## TaPBr, freestanding sheet
PBE results
lowest zone-center optical phonon frequency (negative if imaginary): 108.2 cm-1